Simulation summary

[DFT-r2SCAN] CaO3(BrO3) in P21/m: formation energy = -0.7 eV per atom
[DFT-HSE06] Cs3YF6 in I4/mmm: formation energy = -3.4 eV per atom
[DFT-r2SCAN] Rb2AgF5 in P4/mmm: formation energy = -2.2 eV per atom
[DFT-r2SCAN] TiW3MoC5 in R3m: formation energy = -0.3 eV per atom
[DFT-PBE] UIrSi3 in I4mm: formation energy = -0.6 eV per atom
[DFT-r2SCAN] LiMoO2 in P-1: formation energy = -2.1 eV per atom
[DFT-r2SCAN] Sc3Ni2Te2 in P-3m1: formation energy = -0.9 eV per atom
[DFT-PBE] Na2CaSb2 in P42/mnm: formation energy = -0.6 eV per atom